SevenNet-l3i5 (machine-learned potential) gives InAlPAs (Pm) a volume of 25 Å³/atom.
PBE predicts that monoclinic Li6AsPO8 (Pm) (remark: doubtful: it includes the strain energy of another functional's geometry) has an energy of mixing from Li3PO4 and Li3AsO4 in the Pmn21 structure of 2.410 meV/atom.
PBEsol predicts that YHoN2 (P4/mmm) has a density of states within about 0.4 eV of the Fermi level of 0.845 states/eV per atom, a spin polarisation near the Fermi level of -94.61 %, a largest spin moment on one atom of 3.854 μB and an energy of mixing from HoN and YN in the Fm-3m structure of -2.456 meV/atom.
vdW-DF-cx predicts that an atomically thin sheet of monoclinic SnGeSb4Te8 (C2/m) (thickness 1 layer) has an electron affinity of 4.1 eV.
PBEsol predicts that I substituting for Se (3-fold site) in hexagonal Nb4VSe8 (P63/mmc) (site fraction 1/16) has a density of states within about 0.4 eV of the Fermi level of 0.330 states/eV per atom, a spin polarisation near the Fermi level of 34.22 %, a net spin moment of the cell of 3.629 μB and a largest spin moment on one atom of 1.648 μB.
HSE06 predicts that a sheet of MgI2 has an ionization energy of 7.0 eV.
r²SCAN+D3(BJ)-ATM gives the (001) facet of monoclinic lithium niobate (LiNbO3) (C2/c) (4.9 Å thick film) an ionization energy of 6.6 eV.
PBE predicts that Nb substituting for Zr in cubic CaZrO3 (Pm-3m) (12.5% Nb) (remark: doubtful) has a net spin moment of the cell of 0.332 μB and a largest spin moment on one atom of 0.166 μB.
PBEsol predicts that a tetragonal Hf2TiC3(110) slab (I4/mmm) (11.3 Å thick film) has a surface energy of 1.9 J/m2.
PBEsol predicts that neutral F in an interstitial position in zinc-blende SnGe (Sn-rich limit, 32-atom supercell) (remark: doubtful: it includes the strain energy of another functional's geometry) has a formation energy of -2.1 eV.
LDA predicts that the (0001) surface of Au2Cu (P-3m1) (13.2 Å film) (remark: doubtful: the k-mesh, or the interpolation on it, may be too coarse) has a density of states within about 0.2 eV of the Fermi level of 0.288 states/eV per atom.
HSEsol predicts that N substituting for O (site 3 of 4) in monoclinic Ge3SiO8 (P2/m) (12.5% N doping) has a calculated widest gap near the Fermi level of 2.348 eV, a calculated gap between filled and empty levels of 2.348 eV, a net spin moment of the cell of 1 μB and a largest spin moment on one atom of 0.607 μB.